Simulation summary

- ScBeZn (Imma): DFT-PBE formation energy -0.19 eV per atom
- Mn13ZnSi21P (C2): DFT-r2SCAN formation energy -0.21 eV per atom
- LiLaSn₂ (Cmcm): DFT-r2SCAN formation energy -0.71 eV per atom
- SrThNb2O8 (C2): DFT-r2SCAN formation energy -3.38 eV per atom
- LuAl (Pnma): r2SCAN+rVV10 formation energy -0.39 eV per atom
- cuprous iodide (Cmme): r2SCAN+D4 formation energy -0.16 eV per atom [experimental value: CuI (marshite, F-43m): formation enthalpy -0.351 eV/atom (298 K)]
- KP₂N₃F₂ (P6̄): DFT-r2SCAN formation energy -1.40 eV per atom
- CsIn(OH)₄ (C2): DFT-r2SCAN formation energy -1.37 eV per atom